Calculated properties

Formula, Symmetry, Case, Method, Remark, Result
Ru(0001)-(2×2) with 0.25 ML of O in hcp sites, -, "W atom (bonded to 5 Cl, and to O of the surface) of intact adsorbed WCl5, θ = 0.99 nm⁻²", PBEsol ΔSCF on r2SCAN+rVV10 geometries, "its lab check passed, but had no case like this; its calibration, in a metal, may not carry over; about the mean of a spin-split line; less sure for a transition metal in a compound", W 4f7/2 core-level binding energy relative to E_F (calibrated against one experimental peak) 32.34 eV
O vacancy in amorphous In–Ga–Zn–O with a cation ratio In:Ga:Zn of 10:1:1, -, 177-atom model no. 1, HSE06 + transition-state theory with r2SCAN prefactors, a learned potential made the glass; not checked against measurements; a lower path may be missing, "defect diffusivity at 100 °C in charge state +2, as log10(D in cm²/s) -24.1; defect diffusivity at 200 °C in charge state +2, as log10(D in cm²/s) -19.1; defect diffusivity at 300 °C in charge state +2, as log10(D in cm²/s) -15.8; defect diffusivity at 400 °C in charge state +2, as log10(D in cm²/s) -13.4"
amorphous SiO2 with 4.1 OH per nm², -, "band of the antisymmetric C-H stretch of CH2 bonded to C and N (the higher in wavenumber of 2 such; one mode per cell) at the reacting site before the step O-H* + (O)2Hf(NEtMe)2* → (O)3Hf(NEtMe)* + HNEtMe (earlier: Hf(NEtMe)4 binds at O-H and loses NEtMe as HNEtMe, then the grafted group loses NEtMe as HNEtMe to another O-H), 1.5 nm² cell", rev-vdW-DF2, "one small patch, and a learned potential made the glass", mean length of the bonds involved in the stretch 1.106 Å
3C-SiC, F-43m, "Er on Si's site, neutral, 1 unpaired electron, 1e20 defects/cm³", r2SCAN + T-matrix and Boltzmann transport, this method missed its lab check; leaves out scattering by the defect's spin or reorientation; may not be converged in the phonon mesh, 300 K lattice thermal conductivity with phonon MFPs boundary-limited to 20 nm 29.8 W m⁻¹ K⁻¹; 300 K lattice thermal conductivity with phonon MFPs boundary-limited to 100 nm 63.9 W m⁻¹ K⁻¹; 300 K lattice thermal conductivity with phonon MFPs boundary-limited to 1000 nm 95.2 W m⁻¹ K⁻¹
"thermal ALD of TiSi2 on Si/Ti-terminated C54-TiSi2(131) (axes a < b < c) from TiBr4, then Si2H6", -, "doses: 10 Pa for 2 s then 100 Pa for 10 s, with 5 s purges", a mean-field microkinetic model on RPBE//rev-vdW-DF2 (worse than guessing on published processes), "this model missed its lab check; some by-products' volatility is assumed; saturation is unsure, as dense layers rebuild the surface; etching; that may be false, as this functional puts deposition too far uphill; etching may be this functional's error", net number of Si atoms deposited per unit area per cycle at 400 °C -1.9 atoms/nm²; net number of Ti atoms deposited per unit area per cycle at 400 °C -0.93 atoms/nm²
β-Si3N4(0001) surface with 6.0 NH2/nm² and 6.0 NH/nm², -, "reaction N-H* + Mg(EtCp)2 → N-Mg(EtCp)* + EtCpH (first ligand exchange), cell area 1.50 nm²", r2SCAN+rVV10, not checked against measurements; a ligand has slipped in that state, reactant E_ad (negative for exothermic adsorption) -0.82 eV
monoclinic hafnium(IV) oxide, "P2_1/c, No. 14", "Sr–H defect pair (Sr_Hf–H_i), charge 0, spin 1/2, about C1 symmetry, nucleus: Sr with 7 O at 2.30 to 2.49 Å and 1 H at 2.75 Å, part of the defect, 2.36 Å from the atom with the most spin", r2SCAN on HSE06 geometries, this charge is never the stable one; the isotropic part lacks core polarization, isotropic HFC of ⁸⁷Sr -23.4 MHz; axial part (A∥ − A_iso)/2 of the ⁸⁷Sr hyperfine interaction -5.89 MHz
a-Ga-Zn-O (cation ratio Ga:Zn = 5:1), -, "O atom (neighbours Ga at 1.84 Å (which has 4 O), Ga at 1.85 Å (4 O), Ga at 1.92 Å (5 O); 2.44 Å from the defect) at interstitial H (charge 0; as unbonded H; nearest metals Zn at 2.4 Å, Ga at 2.6 Å, Ga at 2.7 Å, Ga at 2.7 Å and Ga at 2.8 Å)", DFT-r2SCAN, a learned potential made the glass; this form is never the stable one in HSE06, isotropic hyperfine interaction constant of the ¹⁷O nucleus -30.0 MHz; ¹⁷O hyperfine principal value (smallest in magnitude) -23.7 MHz; intermediate-magnitude ¹⁷O A-tensor principal component -23.9 MHz; largest-magnitude principal value of the ¹⁷O hyperfine tensor -42.3 MHz
Cl-covered GaN(0001) having three Cl atoms for each four uppermost Ga, -, "reaction Ga(OCH3)* + Cl* + CH3OH(g) → Ga(OCH3)2* + HCl(g) at a top Ga atom (originally bonded to 3 N and 2 Cl), 1.05 nm² supercell", rev-vdW-DF2//r2SCAN+rVV10, not checked against measurements; a state may be metastable; the polar slab has an unscreened field, reaction energy of the ligand uptake step 0.17 eV
Si–Si bond cleavage in the silicon cluster model SiH3-SiH3 by HF in water, -, "with 4 extra explicit water molecules and 1 M etchant, via an associative route", LC-ωPBE-D3(BJ)/SMD//B3LYP-D4, this method missed its lab check; a structure keeps a stray imaginary mode, maximum Gibbs energy rise from the reactants or any minimum to a later transition state at 25 °C 113.3 kJ mol⁻¹; log10(k_Eyring/s⁻¹) per bond at 25 °C with 1 mol/L etchant -7.1
diamond(100)-(2×1) with each dimer atom capped by one H, -, "etch step (*C)2(*CH)CH + HCl(g) → (*C)2CHCl + *CH2 (HCl breaking the C-C dimer bond), cell area 1.01 nm²", HSE06-D3(BJ)//r2SCAN+rVV10, "its k-points omit Γ, so the gap may be too wide", "calculated electronic gap of the starting thin slab model, counting surface states 4.62 eV; E_HOMO (slab, before reaction, vs. vacuum) -5.11 eV; LUMO level of the slab before the etch step (E_vac = 0) -0.49 eV; calculated electronic band gap of the product-adsorbed thin slab, with surface states included 4.63 eV"
HfSiO4 in the amorphous state, -, "reaction Si-O + HCl → Si-Cl + H-O of one molecule with one Si-O bond, site-averaged over 2 representative bonds", PBE0-D3(BJ) on r2SCAN+rVV10 geometries, "barely checked against measurements; a learned potential made the glass; probably about 0.2 eV too low, to judge by coupled cluster on molecules; the search is unsure in glasses with a metal; many such bonds gave no path; the molecule may have easier ways to react; at some sites the attacked bond doesn't fully break; at some sites it includes the molecule's move from another atom, where it may react more easily", activation energy relative to the molecule's lowest-energy state next to the bond 1.30 eV
molybdenum (Mo), "Im-3m, No. 229", "cleavage along a (100) plane doped with Zn at Mo sites, Zn areal density 2.52 nm⁻², i.e. 1 per 4 in-plane primitive cells, uncharged cell, interlayer spacing 1.58 Å at the cut", PBEsol on rescaled r2SCAN geometries, not checked against measurements; may be of another magnetic state, ideal work of separation to form two relaxed surfaces 6.27 J/m2
reaction Al(acac)I2* → Al(acac)I* + I* on Al-terminated NiAl(100), -, acac: acetylacetonate, harmonic transition-state theory on optB88-vdW//rev-vdW-DF2, "the same calculation in rev-vdW-DF2 missed its lab check on barriers; the barrier may be too low, as DFT didn't follow the whole path", "log10 k_f(200 °C) in s⁻¹ 7.6; log10 k_f(300 °C) in s⁻¹ 8.3; log10 k_f(400 °C) in s⁻¹ 8.8; 300 °C reverse rate constant per site at unit coverages, log10(k/s⁻¹) 4.6; reactive sticking coefficient at 300 °C (log10) 0.0"
gas-phase dissociation MnCp(CO)(PF3) → MnCp(CO) + PF3, -, -, B2GP-PLYP-D3(BJ)//ωB97X-D3(BJ), not checked against measurements; a ground state's spin is unsure; spin-contaminated, "bond strength (BDE, 0 K) 1.58 eV"
single hydrogen adatom supported on monolayer ZrS2 in the 1T phase, -, -, r2SCAN+rVV10, may depend on the cell and k-mesh, "d_TS(ad–S), shortest, lowest-barrier hop 1.68 Å; height h at the TS of the most favorable hop, above the top atom of the clean surface 0.19 Å; net atomic charge from Bader analysis at the saddle of the easiest hop 0.21 e; size of the adatom's Hirshfeld spin moment at the activated state of the easiest hop 0.00 Bohr magnetons"